First-principles data

CsSi (space group P-43n) was studied in r2SCAN meta-GGA, where its energy above the convex hull equals 0.0 meV/atom, its E_coh equals 2.84 eV per atom and its calculated density equals 3.39 g/cm3. Na4LiNp3N8 (space group R-3m) was studied in r2SCAN meta-GGA, where its m* of holes parallel to the (001) plane equals 2.4 m_e and its effective hole mass along the crystallographic c axis equals 6.6 m_e.